First-principles data

Compound & Symmetry & Theory & Remark & Formation enthalpy [eV/atom] & observed \\
\hline
K5RbBr6 & Cm & PBEsol & - & -1.83 & - \\
RuCoGa2 & Fm-3m & r²SCAN & - & -0.27 & - \\
MgIr4 & I4/m & PET-MAD-S 1.6 (machine-learned potential) & - & -0.14 & - \\
ordered Mg0.5Cd0.5Te & Cm & HSE06 & doubtful: it includes the strain energy of another functional's geometry & -0.81 & - \\
K3P & P63/mmc & SevenNet-0 (machine-learned potential) & - & -0.25 & - \\
SrCaCu4Al6 & P6/mmm & PBEsol & - & -0.31 & - \\
MnRuBi4 & P2/m & MACE-MPA-0 (machine-learned potential) & - & 0.12 & - \\
Zr2Sn3S5Se5 & Cm & LDA & doubtful: it includes the strain energy of another functional's geometry & -0.80 & - \\
Ba3Zr2PbO9 & P-3m1 & LDA & doubtful: it includes the strain energy of another functional's geometry & -3.14 & - \\
Sc3Ni4Ge2Si2 & Immm & MACE-MPA-0 (machine-learned potential) & - & -0.82 & - \\
Cs2AgCl7 & I4/mmm & PBEsol+D3(BJ) & doubtful: it includes the strain energy of another functional's geometry & -1.21 & - \\
ZrAuIn & F-43m & BLYP & doubtful: it includes the strain energy of another functional's geometry & -0.48 & - \\
Zn2TiO4 & P4_322 & r2SCAN+rVV10 & - & -2.41 & formation enthalpy = -1649.8 kJ/mol (tetragonal, 298 K) \\
Ga2Al2PAs3 & Pmm2 & r²SCAN & - & -0.56 & - \\
Y4AuCu2Zn & R-3m & r2SCAN+SOC & doubtful: it includes the strain energy of another functional's geometry & -0.47 & - \\
Mg2CdZnO4 & I-42m & vdW-DF2 & doubtful: it includes the strain energy of another functional's geometry & -2.25 & - \\